amorphous In-Ga-Zn oxide (In:Ga:Zn = 3:1:2), Zn atom (bonded to 5 O at 1.99 to 2.17 Å), defect-free, quenched sample 2 by r²SCAN with semicore states (remark: such values missed their lab check; a learned potential made the glass) -> zinc-67 quadrupolar coupling C_Q 7.1 MHz
am-Al2O3 with a surface OH concentration of 7.2 per nm², Al atom (bonded to H and 2 C, and to O of the surface) of intact adsorbed AlHMe2, surface coverage 0.90 nm⁻² by HSE06 ΔSCF on r²SCAN+rVV10 geometries (remark: its lab check passed, but had no case like this; one small patch, and a learned potential made the glass; the surface is metastable, as it has a lower form; its calibration, in a metal, may not carry over; a bond of the surface opens) -> binding energy E_b of the aluminum 2p3/2 level with respect to the vacuum level of the surface without adsorbates (calibrated to one measured line) 77.62 eV
polycrystalline CsCl-type IrAl interconnect line with a 1 nm nonconducting liner, trench twice as deep as wide, 295 K, diffuse walls, grain length three times the conductor's width by PBEsol + SOC + a Boltzmann-Landauer line model (remark: not checked against measurements; some of the line model's inputs missed their lab checks; the functionals differ widely on the bulk resistivity; the grain boundaries' resistance may not be converged) -> R_line per unit length at trench CD = 12 nm 2290 Ω/μm
a free-standing (110) film of 8 cation layers cut from monoclinic (P21/c) HfO2, with 1 H2O taken up on each face per 38 Å² cell by r²SCAN on r²SCAN+rVV10 geometries (remark: the same calculation in r2SCAN+rVV10 missed its lab check) -> surface energy per unit area (mean of both faces, relative to the crystal and free H2O at 0 K) 0.82 J/m², [E(slab + n H2O) − E(bare slab) − n E(H2O)]/n -1.994 eV
amorphous In-Ga-Zn oxide (In:Ga:Zn = 4:2:3), Ga atom (bonded to 4 O at 1.81 to 1.90 Å), defect-free, quenched sample 6 by LAK on r²SCAN geometries (remark: such values missed their lab check; a learned potential made the glass; the sign means little, as η is near 1) -> ⁷¹Ga QCC (C_Q) -19.1 MHz
bare W(110) surface, reaction MoCp2H2 → MoH(C5H5)2* + H* (MoCp2H2 = bis(cyclopentadienyl)dihydridomolybdenum) at a full inhibitor layer of (dimethylamino)trimethylsilane (bound by SiMe3(NMe2) → SiC5H14N* + ½ H2; 2.0 per nm²), less one molecule per cell,, 10 Pa gas pressure, 1.48 nm² cell by transition-state theory on optB88-vdW//r²SCAN+rVV10 (remark: not checked against measurements; from a constrained structure, not a true saddle; with estimated vibrations) -> k_B T² d ln k/dT for the reaction from the adsorbed state at 250 °C 0.34 eV, log10 of the rate constant from the adsorbed state in s⁻¹ at 250 °C 9.8, log10 of the fraction of impinging molecules that react at 250 °C 0.0
amorphous InGaZnO4 of low density (5.53 g/cm³), O atom (bonded to 2 In and 1 Zn; 2.59 Å from the defect) at an O vacancy holding two H (charge 0; as two H on metals; the missing O was bonded to 4 In; nearest metals In at 2.1 Å, In at 2.3 Å, In at 2.3 Å, In at 2.5 Å and Zn at 3.5 Å) by LAK on r²SCAN geometries (remark: such values missed their lab check; a learned potential made the glass; the structure isn't a minimum in HSE06) -> C_Q(¹⁷O) 4.00 MHz
sinoite (disilicon dinitride oxide), N vacancy neighboring a substitutional F impurity at the O site, charge -1, spin 1/2, about C1 symmetry, nucleus: Si with 1 F at 1.68 Å, 2 N at 1.82 Å and 1 Si at 2.51 Å, with the most spin by HSE06 hybrid DFT (remark: the isotropic part lacks core polarization) -> isotropic HFCC of ²⁹Si -260 MHz, anisotropic ²⁹Si hyperfine constant b (A∥ = a + 2b) -28.9 MHz